With scattering in proportion to the density of states in r2SCAN with spin-orbit coupling, we obtain for Al2ZnGeN4 [I-4] (temperature: 600, doping: 21) a Seebeck coefficient at 600 K and a hole concentration of 10²¹ cm⁻³ with a scattering rate proportional to the density of states of 180 uV/K.